Relaxed structures from a DFT study of interstitial O at the threading mixed (a+c) dislocation in GaN (P63mc)

They can include metastable forms and reference structures, such as a clean host or a free molecule. Learned potentials proposed many of the starting structures, and made any amorphous part.

The defect in the dipole's cell (Ga336N336O), relaxed in r2SCAN:
673
Lattice="19.2073 -19.3712 2.4399 18.9034 19.3712 -3.2153 0 0 10.3674" pbc="T T T"
N 21.717 9.215 -1.772
N 16.978 11.982 -1.841
N 23.347 11.996 -1.788
N 15.524 14.825 -1.758
N 20.185 11.981 -1.744
N 18.753 14.763 -1.633
N 21.937 14.762 -1.624
Ga 28.043 7.452 -1.515
Ga 13.694 10.145 -1.524
Ga 15.302 7.28 -1.369
Ga 26.455 10.165 -1.374
N 20.637 17.535 -1.416
N 17.459 17.565 -1.419
Ga 16.908 10.108 -1.256
Ga 15.368 12.933 -1.279
Ga 24.914 7.428 -1.206
Ga 23.306 10.16 -1.177
Ga 24.947 12.917 -1.182
Ga 26.617 4.723 -1.138
Ga 18.552 7.345 -1.134
Ga 21.759 7.389 -1.084
Ga 20.125 10.13 -1.138
Ga 18.593 12.894 -1.107
Ga 21.787 12.907 -1.079
Ga 17.177 15.69 -0.97
Ga 20.332 4.612 -0.915
Ga 23.504 4.654 -0.945
Ga 20.377 15.671 -0.921
Ga 28.588 2.094 -0.812
Ga 25.442 1.93 -0.71
Ga 19.087 18.449 -0.697
Ga 35.338 0.969 -0.619
Ga 32.203 1.252 -0.617
Ga 19.133 1.823 -0.629
Ga 22.29 1.87 -0.643
Ga 30.303 -0.515 -0.523
Ga 27.321 -0.775 -0.364
N 32.565 4.779 -0.383
Ga 24.197 -0.88 -0.346
N 7.081 4.644 -0.275
Ga 12.848 0.537 -0.126
Ga 34.166 3.779 -0.119
N 10.355 4.576 -0.105
N 8.864 7.4 -0.056
Ga 9.882 0.842 0.035
Ga 6.734 0.913 0.045
Ga 29.502 -3.517 0.134
Ga 3.571 0.92 0.059
N 10.53 10.21 0.114
N 12.122 7.321 0.234
N 31.429 -4.422 0.265
Ga 16.79 -3.801 0.311
Ga 5.445 3.697 0.268
Ga 8.655 3.665 0.337
N 29.552 4.803 0.255
N 13.723 4.403 0.415
N 27.981 7.474 0.425
N 13.736 10.158 0.448
Ga 7.211 6.472 0.458
Ga 11.928 3.574 0.565
Ga 10.428 6.413 0.65
N 15.334 7.273 0.604
N 26.409 10.186 0.57
N 12.204 -4.771 0.723
Ga 31.185 4.078 0.705
N 24.891 7.423 0.74
N 16.926 10.114 0.709
N 15.393 12.953 0.689
Ga 15.399 -6.589 0.829
Ga 31.313 -6.314 0.797
N 26.589 4.697 0.804
N 18.568 7.327 0.829
N 20.121 10.134 0.818
N 23.282 10.169 0.773
N 24.901 12.949 0.767
N 10.646 -7.436 0.88
N 17.126 4.5 0.929
Ga 29.607 6.608 0.875
N 21.759 7.377 0.869
Ga 12.085 9.2 0.886
N 18.586 12.913 0.852
N 21.759 12.929 0.875
N 33.48 -1.681 1.025
N 20.357 4.581 1.045
N 23.515 4.629 1.005
Ga 13.675 6.285 1.03
N 17.159 15.721 0.992
N 20.339 15.704 1.035
N 28.638 2.016 1.138
Ga 28.021 9.277 1.055
Ga 13.727 12.018 1.117
N 7.556 -7.385 1.235
Ga 13.847 -4.063 1.183
N 25.476 1.888 1.247
Ga 15.29 9.159 1.208
Ga 12.279 -6.584 1.331
N 9.229 -4.665 1.266
Ga 33.125 -3.574 1.267
N 35.356 1.017 1.341
N 32.235 1.33 1.322
N 19.16 1.78 1.33
N 22.32 1.837 1.313
Ga 26.503 6.539 1.306
Ga 24.883 9.253 1.339
N 19.045 18.49 1.257
N 30.284 -0.524 1.405
N 16.005 1.637 1.35
Ga 28.191 3.844 1.392
Ga 16.957 6.393 1.411
Ga 18.52 9.193 1.416
Ga 16.953 11.971 1.377
Ga 23.348 11.993 1.446
Ga 15.493 14.788 1.444
Ga 10.696 -9.239 1.495
N 6.167 -4.606 1.499
Ga 20.192 6.449 1.55
Ga 23.371 6.484 1.515
Ga 21.723 9.226 1.459
Ga 20.17 11.974 1.482
N 11.201 -1.985 1.563
N 21.067 -0.964 1.649
N 24.219 -0.917 1.608
N 27.334 -0.822 1.581
Ga 15.596 3.51 1.585
Ga 18.726 14.741 1.586
Ga 21.916 14.747 1.605
N 8.06 -1.848 1.686
N 14.759 -1.366 1.701
N 17.895 -1.058 1.716
Ga 18.806 3.651 1.742
Ga 25.129 3.745 1.669
Ga 9.169 -6.503 1.778
Ga 10.833 -3.823 1.848
N 4.901 -1.83 1.767
Ga 35.136 -0.87 1.761
N 12.83 0.569 1.804
Ga 21.992 3.701 1.761
N 34.142 3.861 1.815
Ga 17.433 17.532 1.804
Ga 20.607 17.513 1.81
N 23.015 -3.709 1.923
N 26.202 -3.666 1.94
Ga 32.1 -0.598 1.878
N 19.865 -3.751 2.009
N 3.596 0.943 2.014
N 6.758 0.941 1.999
N 9.897 0.884 1.986
Ga 23.956 0.958 2.027
Ga 27.136 1.057 1.963
Ga 30.349 1.463 2.002
N 23.071 -14.723 2.128
Ga 7.772 -3.707 2.136
N 29.408 -3.507 2.062
Ga 17.663 0.829 2.099
Ga 20.796 0.912 2.067
Ga 33.845 2.006 2.128
N 19.9 -14.722 2.195
N 21.622 -6.489 2.178
N 24.816 -6.459 2.155
N 16.767 -3.884 2.248
Ga 14.651 0.576 2.248
N 5.471 3.722 2.226
N 21.631 -11.98 2.27
N 24.83 -11.966 2.254
N 23.271 -9.225 2.256
N 26.491 -9.193 2.319
N 28.064 -6.397 2.308
Ga 4.641 -3.69 2.262
Ga 25.855 -1.782 2.339
Ga 29.007 -1.647 2.287
N 8.686 3.701 2.3
N 16.782 -14.66 2.385
N 18.475 -11.971 2.431
N 20.094 -9.249 2.355
N 18.473 -6.54 2.366
Ga 19.545 -1.885 2.429
Ga 22.7 -1.837 2.363
Ga 12.877 -1.401 2.404
Ga 9.707 -1.002 2.387
N 7.235 6.491 2.419
Ga 19.611 -18.452 2.535
Ga 16.386 -2.038 2.528
Ga 3.352 -0.923 2.498
Ga 6.524 -0.929 2.456
N 11.96 3.598 2.523
N 31.065 3.766 2.52
N 16.938 -9.259 2.615
Ga 24.648 -4.581 2.637
N 10.464 6.432 2.616
Ga 21.477 -15.684 2.729
N 15.336 -11.938 2.749
Ga 21.481 -4.623 2.675
Ga 27.899 -4.478 2.719
Ga 11.562 1.7 2.718
Ga 2.046 1.846 2.741
Ga 8.385 1.819 2.73
Ga 5.214 1.852 2.717
Ga 18.336 -15.679 2.841
Ga 23.238 -7.37 2.833
N 15.341 -6.562 2.767
N 31.373 -6.334 2.765
Ga 18.383 -4.686 2.85
N 29.545 6.545 2.812
Ga 20.063 -12.921 2.942
Ga 23.225 -12.906 2.854
Ga 21.698 -10.153 2.935
Ga 24.877 -10.121 2.909
Ga 20.088 -7.412 2.943
Ga 26.446 -7.318 2.888
Ga 7.1 4.617 2.947
Ga 32.673 4.684 2.865
N 12.119 9.198 2.859
Ga 28.087 -10.109 3.042
N 13.789 -9.24 3.007
N 13.727 -3.779 3.001
N 13.735 6.297 3.008
N 27.972 9.247 2.996
Ga 18.553 -10.165 3.115
Ga 10.359 4.533 3.108
N 13.728 12.062 3.084
Ga 16.939 -12.889 3.176
N 12.205 -11.894 3.194
Ga 16.969 -7.443 3.23
Ga 29.68 -7.272 3.161
N 33.163 -3.551 3.24
N 26.447 6.495 3.249
Ga 8.851 7.384 3.161
N 15.316 9.166 3.179
N 12.217 -6.527 3.27
Ga 15.316 -4.724 3.325
N 28.093 3.752 3.33
N 24.855 9.236 3.285
Ga 10.49 10.199 3.326
N 16.968 11.989 3.342
Ga 15.414 -10.146 3.444
N 10.639 -9.205 3.436
N 16.981 6.376 3.376
Ga 12.08 7.298 3.443
N 18.533 9.191 3.376
N 21.716 9.216 3.412
N 20.181 11.983 3.44
N 23.345 11.996 3.395
N 15.488 14.839 3.415
Ga 31.512 -4.523 3.477
N 15.536 3.519 3.524
Ga 29.697 4.75 3.498
N 20.182 6.426 3.506
N 23.337 6.453 3.465
N 18.744 14.765 3.547
Ga 13.831 -12.805 3.59
N 25.063 3.692 3.615
Ga 13.758 4.416 3.649
N 21.934 14.762 3.559
Ga 13.841 -7.446 3.667
N 9.108 -6.462 3.721
N 35.104 -0.827 3.716
N 18.764 3.62 3.7
N 21.942 3.658 3.715
Ga 28.043 7.453 3.668
Ga 13.687 10.155 3.657
N 10.737 -3.739 3.784
N 32.074 -0.583 3.817
Ga 15.3 7.284 3.814
Ga 26.455 10.165 3.809
N 20.633 17.536 3.767
N 17.451 17.569 3.764
Ga 12.268 -10.107 3.865
N 27.071 0.998 3.921
N 30.285 1.361 3.942
Ga 16.904 10.112 3.927
Ga 15.356 12.943 3.905
Ga 12.352 -4.727 3.969
N 17.614 0.788 4.048
N 20.742 0.862 4.02
N 23.893 0.904 3.982
Ga 26.616 4.724 4.045
Ga 18.551 7.347 4.05
Ga 24.914 7.429 3.978
Ga 20.123 10.131 4.045
Ga 23.305 10.16 4.007
Ga 24.946 12.917 4.002
Ga 10.712 -7.416 4.125
N 7.705 -3.657 4.082
N 33.839 2.085 4.077
Ga 17.082 4.552 4.142
Ga 21.759 7.39 4.099
Ga 18.589 12.896 4.077
Ga 21.785 12.907 4.105
N 4.588 -3.651 4.213
Ga 33.458 -1.737 4.246
N 14.613 0.548 4.181
Ga 23.504 4.654 4.237
Ga 17.174 15.696 4.212
N 22.647 -1.89 4.317
N 25.806 -1.839 4.294
N 28.947 -1.729 4.252
N 12.822 -1.326 4.34
N 9.647 -0.95 4.347
Ga 20.331 4.613 4.268
Ga 20.374 15.672 4.262
N 19.493 -1.94 4.383
N 6.466 -0.882 4.412
Ga 28.586 2.1 4.372
N 19.632 -18.424 4.491
Ga 7.581 -7.385 4.476
Ga 9.258 -4.691 4.51
N 16.383 -2.116 4.478
N 3.301 -0.882 4.453
Ga 22.29 1.87 4.54
Ga 25.442 1.928 4.469
Ga 19.085 18.45 4.487
N 21.43 -4.665 4.627
N 24.62 -4.618 4.598
Ga 35.334 0.968 4.563
Ga 32.2 1.253 4.566
Ga 15.982 1.712 4.573
Ga 19.133 1.823 4.555
N 21.495 -15.661 4.683
Ga 6.16 -4.622 4.735
N 27.884 -4.539 4.698
Ga 30.295 -0.497 4.666
N 11.499 1.784 4.675
N 1.998 1.887 4.694
N 5.17 1.892 4.672
N 8.345 1.868 4.687
N 18.343 -15.648 4.791
N 23.235 -12.89 4.809
N 23.217 -7.386 4.788
N 18.306 -4.744 4.795
Ga 11.149 -2.072 4.796
Ga 24.197 -0.881 4.836
Ga 27.323 -0.781 4.795
N 32.57 4.784 4.801
N 20.057 -12.904 4.891
N 21.684 -10.152 4.886
N 24.884 -10.119 4.868
N 20.043 -7.432 4.891
N 26.45 -7.336 4.853
Ga 8.028 -1.882 4.913
Ga 14.73 -1.285 4.938
Ga 17.875 -0.997 4.938
Ga 21.044 -0.924 4.875
N 7.081 4.644 4.909
N 28.113 -10.109 5.009
Ga 4.871 -1.853 4.995
N 16.911 -12.866 5.118
N 18.519 -10.165 5.06
N 29.719 -7.285 5.135
Ga 12.848 0.537 5.058
Ga 34.166 3.778 5.065
N 10.355 4.576 5.079
N 8.865 7.4 5.128
N 16.901 -7.473 5.173
Ga 19.852 -3.711 5.242
Ga 22.994 -3.674 5.15
Ga 26.186 -3.622 5.157
Ga 9.882 0.841 5.218
Ga 3.569 0.92 5.243
Ga 6.733 0.913 5.229
Ga 18.091 -17.512 5.25
N 15.199 -4.815 5.262
Ga 29.437 -3.486 5.251
N 10.532 10.212 5.3
Ga 19.952 -14.759 5.429
Ga 23.106 -14.751 5.357
N 15.36 -10.162 5.385
Ga 21.621 -6.462 5.41
Ga 24.798 -6.427 5.38
N 31.274 -4.39 5.366
N 29.551 4.809 5.436
N 12.122 7.319 5.417
N 13.766 -12.843 5.53
Ga 21.661 -11.991 5.503
Ga 24.84 -11.974 5.479
Ga 23.276 -9.214 5.485
Ga 26.477 -9.185 5.539
Ga 28.024 -6.36 5.521
Ga 16.789 -3.8 5.495
Ga 5.445 3.697 5.452
Ga 8.654 3.665 5.521
Ga 16.856 -14.712 5.625
Ga 20.12 -9.24 5.591
N 13.767 -7.48 5.607
Ga 18.495 -6.512 5.606
N 13.723 4.402 5.598
Ga 7.212 6.472 5.642
N 27.981 7.477 5.608
N 13.743 10.146 5.628
Ga 18.527 -11.99 5.67
Ga 11.927 3.573 5.748
N 12.206 -10.135 5.804
Ga 10.429 6.413 5.833
N 15.335 7.269 5.786
N 26.409 10.187 5.754
Ga 16.986 -9.269 5.857
N 12.204 -4.771 5.907
Ga 31.186 4.089 5.883
N 24.89 7.424 5.923
N 16.93 10.109 5.892
N 15.408 12.948 5.873
Ga 15.402 -11.974 5.99
Ga 15.399 -6.589 6.012
Ga 31.279 -6.293 5.963
N 26.586 4.702 5.986
N 18.568 7.325 6.012
N 20.123 10.132 6.001
N 23.283 10.169 5.957
N 18.593 12.912 6.036
N 24.902 12.949 5.95
N 10.646 -7.435 6.064
N 17.126 4.499 6.112
Ga 29.608 6.612 6.058
N 21.759 7.377 6.052
Ga 12.088 9.198 6.069
N 21.762 12.929 6.058
N 33.463 -1.66 6.211
N 20.356 4.581 6.228
N 23.511 4.632 6.188
Ga 13.676 6.283 6.214
Ga 28.022 9.278 6.239
N 17.199 15.724 6.172
N 20.353 15.705 6.217
Ga 13.846 -9.27 6.251
N 28.634 2.029 6.32
Ga 13.743 12 6.297
Ga 12.275 -11.932 6.437
N 7.555 -7.385 6.418
Ga 13.846 -4.063 6.367
N 25.463 1.902 6.426
Ga 15.295 9.152 6.392
N 19.054 18.493 6.441
Ga 12.279 -6.584 6.515
N 9.228 -4.665 6.45
Ga 33.145 -3.527 6.514
N 35.355 1.022 6.522
N 32.233 1.329 6.504
N 16.004 1.636 6.534
N 19.158 1.779 6.513
N 22.316 1.839 6.497
Ga 26.502 6.543 6.49
Ga 24.883 9.254 6.523
N 30.259 -0.495 6.59
Ga 28.19 3.856 6.574
Ga 16.958 6.391 6.594
Ga 18.523 9.191 6.599
Ga 21.724 9.225 6.643
Ga 16.963 11.964 6.56
Ga 23.35 11.993 6.629
Ga 15.559 14.779 6.643
Ga 10.696 -9.239 6.678
N 6.166 -4.606 6.683
N 11.2 -1.985 6.746
N 27.283 -0.78 6.737
Ga 20.192 6.448 6.734
Ga 23.37 6.486 6.699
Ga 20.175 11.972 6.666
N 21.063 -0.963 6.832
N 24.208 -0.913 6.79
Ga 15.596 3.509 6.769
Ga 18.748 14.739 6.773
Ga 21.924 14.746 6.789
N 8.059 -1.848 6.87
N 14.758 -1.367 6.884
N 17.893 -1.058 6.9
Ga 35.134 -0.858 6.948
Ga 18.805 3.65 6.925
Ga 21.99 3.702 6.945
Ga 25.124 3.754 6.853
Ga 9.168 -6.503 6.962
Ga 10.833 -3.823 7.032
N 4.899 -1.83 6.95
N 12.829 0.569 6.987
N 34.14 3.859 6.999
Ga 17.445 17.534 6.989
Ga 20.613 17.513 6.994
N 23.01 -3.708 7.107
N 26.191 -3.657 7.121
Ga 32.068 -0.602 7.08
Ga 27.116 1.091 7.143
N 18.044 -17.462 7.204
N 19.864 -3.75 7.193
N 29.216 -3.409 7.175
N 3.595 0.944 7.198
N 6.758 0.941 7.183
N 9.896 0.884 7.17
Ga 23.95 0.962 7.21
Ga 30.357 1.503 7.194
N 23.07 -14.724 7.311
N 24.818 -6.456 7.34
Ga 7.771 -3.707 7.32
Ga 17.662 0.829 7.283
Ga 20.794 0.912 7.251
Ga 33.843 2.004 7.311
N 19.9 -14.723 7.378
N 24.83 -11.966 7.438
N 23.272 -9.224 7.44
N 21.622 -6.488 7.362
N 16.767 -3.884 7.432
Ga 4.639 -3.69 7.445
Ga 14.65 0.576 7.431
N 5.471 3.722 7.41
N 21.631 -11.981 7.454
N 20.094 -9.249 7.538
N 26.492 -9.194 7.502
N 18.474 -6.54 7.549
N 28.069 -6.392 7.491
Ga 22.693 -1.836 7.547
Ga 25.838 -1.77 7.526
Ga 28.922 -1.512 7.482
N 8.686 3.701 7.484
N 16.782 -14.66 7.569
N 18.475 -11.971 7.614
Ga 19.542 -1.885 7.613
Ga 12.876 -1.401 7.588
Ga 9.706 -1.002 7.571
Ga 6.523 -0.929 7.64
N 7.236 6.492 7.602
Ga 19.608 -18.453 7.719
Ga 16.385 -2.038 7.712
Ga 3.35 -0.923 7.682
N 11.96 3.598 7.706
N 31.06 3.761 7.696
N 16.939 -9.258 7.799
Ga 24.637 -4.578 7.823
N 10.465 6.432 7.8
Ga 21.476 -15.684 7.913
N 15.337 -11.937 7.932
N 31.407 -6.351 7.942
Ga 21.479 -4.623 7.859
Ga 27.819 -4.505 7.94
O 30.46 -3.368 7.94
Ga 11.562 1.7 7.901
Ga 2.045 1.846 7.924
Ga 8.385 1.819 7.914
Ga 5.213 1.852 7.901
Ga 18.336 -15.68 8.025
Ga 23.225 -12.906 8.038
Ga 23.239 -7.37 8.017
N 15.341 -6.561 7.951
Ga 18.383 -4.686 8.034
Ga 32.67 4.678 8.048
N 29.546 6.543 7.997
N 12.123 9.196 8.042
Ga 20.063 -12.921 8.126
Ga 21.699 -10.153 8.118
Ga 24.878 -10.122 8.093
Ga 20.089 -7.412 8.127
Ga 26.448 -7.324 8.072
Ga 7.1 4.617 8.131
Ga 28.089 -10.108 8.227
N 13.79 -9.24 8.191
N 13.728 -3.779 8.184
N 13.736 6.295 8.192
N 27.973 9.247 8.18
Ga 18.553 -10.165 8.299
Ga 29.703 -7.269 8.348
Ga 10.359 4.533 8.291
Ga 8.852 7.384 8.344
N 13.747 12.041 8.27
Ga 16.939 -12.889 8.36
N 12.207 -11.892 8.378
Ga 16.969 -7.443 8.414
N 26.447 6.495 8.433
N 15.321 9.158 8.363
N 12.217 -6.526 8.454
Ga 15.317 -4.724 8.508
N 33.269 -3.552 8.462
N 28.093 3.752 8.514
N 24.855 9.236 8.469
Ga 10.496 10.199 8.509
Ga 15.415 -10.145 8.627
N 10.64 -9.205 8.619
N 16.983 6.374 8.56
N 23.338 6.453 8.649
Ga 12.081 7.296 8.627
N 18.536 9.188 8.56
Ga 31.648 -4.577 8.737
N 15.536 3.518 8.708
Ga 29.697 4.748 8.684
N 20.183 6.425 8.69
Ga 13.833 -12.802 8.774
N 25.062 3.694 8.799
Ga 13.759 4.415 8.833
Ga 13.842 -7.446 8.85
N 9.109 -6.461 8.905
N 35.119 -0.82 8.9
N 18.765 3.619 8.883
N 21.942 3.659 8.899
Ga 12.269 -10.106 9.048
N 10.738 -3.739 8.967
N 32.087 -0.582 9.009
N 27.066 1.005 9.105
N 30.292 1.363 9.132
Ga 12.352 -4.727 9.153
N 17.614 0.787 9.232
N 20.743 0.862 9.204
N 23.893 0.906 9.166
Ga 10.712 -7.415 9.309
N 7.707 -3.657 9.265
N 33.842 2.085 9.261
Ga 17.083 4.551 9.326
N 4.593 -3.65 9.396
N 28.916 -1.694 9.43
Ga 33.478 -1.739 9.43
N 14.613 0.548 9.364
N 22.648 -1.889 9.501
N 25.807 -1.834 9.48
N 12.823 -1.327 9.524
N 9.648 -0.95 9.53
N 19.493 -1.94 9.567
N 3.305 -0.881 9.636
N 6.467 -0.882 9.596
N 19.631 -18.423 9.675
Ga 7.582 -7.384 9.659
Ga 9.259 -4.69 9.694
N 16.383 -2.116 9.662
N 21.435 -4.665 9.811
N 24.633 -4.614 9.783
Ga 15.982 1.712 9.756
N 21.495 -15.661 9.866
Ga 6.163 -4.622 9.919
N 27.919 -4.537 9.888
N 11.5 1.784 9.859
N 2 1.888 9.878
N 5.171 1.893 9.856
N 8.346 1.868 9.87
N 18.342 -15.647 9.974
N 23.235 -12.889 9.993
N 23.221 -7.385 9.972
N 26.457 -7.334 10.036
N 18.308 -4.744 9.978
Ga 11.149 -2.072 9.98
N 20.057 -12.904 10.075
N 21.686 -10.151 10.069
N 24.886 -10.117 10.051
N 20.045 -7.431 10.074
Ga 8.03 -1.882 10.097
Ga 14.731 -1.285 10.122
Ga 17.875 -0.997 10.122
Ga 21.044 -0.924 10.06
N 18.519 -10.165 10.243
N 28.116 -10.106 10.193
Ga 4.874 -1.852 10.179
N 16.91 -12.866 10.302
N 29.738 -7.278 10.32
Ga 23 -3.674 10.335
Ga 18.091 -17.51 10.435
N 16.901 -7.474 10.356
N 15.2 -4.815 10.446
Ga 19.855 -3.711 10.426
Ga 26.202 -3.615 10.354
Ga 23.106 -14.75 10.54
Ga 19.952 -14.758 10.613
N 15.359 -10.163 10.569
Ga 21.623 -6.462 10.594
Ga 24.803 -6.425 10.564
N 13.764 -12.847 10.714
Ga 21.661 -11.991 10.686
Ga 24.84 -11.973 10.663
Ga 23.278 -9.213 10.669
Ga 26.479 -9.183 10.725
Ga 28.036 -6.366 10.71
Ga 16.855 -14.713 10.809
Ga 20.121 -9.24 10.775
N 13.767 -7.481 10.79
Ga 18.495 -6.512 10.79
Ga 18.526 -11.99 10.853
N 12.206 -10.136 10.988
Ga 16.986 -9.27 11.04
Ga 15.401 -11.976 11.174
Ga 13.846 -9.271 11.435
Ga 12.274 -11.933 11.621
N 18.047 -17.46 12.389
